Calculated properties

The antiphase boundary on (110) in SiC (space group F-43m) (after sliding sideways from the ideal structure, under 2% tensile biaxial strain in the plane, repeated every 29 Å) was studied in TASK on r²SCAN geometries (remark: not checked against measurements; a shift away from the gap comes only from the repetition; not converged with the faults' spacing), where its computed band gap narrowing equals 0.877 eV, its valence band edge relative to the perfect crystal's equals 0.902 eV and its conduction band edge relative to the perfect crystal's equals 0.025 eV.